Simulation summary

InAl3As4 [P-43m], Bi on As's site, an ordered alloy | HSE06 | nearest-neighbour Bi–Al distance, charge state 0: 2.65 angstrom | off-centre displacement of the Bi atom at charge 0: 0.02 angstrom